DFT results

At the r2SCAN meta-GGA level, Zr₂N₂Te (Immm) shows a m_e* along b of 0.31 m_e and an electron effective mass along [100] of 0.32 m_e.